Calculations on RhYSb (No. 189) with r2SCAN yield a mean Bader basin volume V_Bader of Y of 15.1 Å³, a mean Bader basin volume V_Bader of Rh of 22.9 Å³ and a mean Bader basin volume V_Bader of Sb of 25.1 Å³.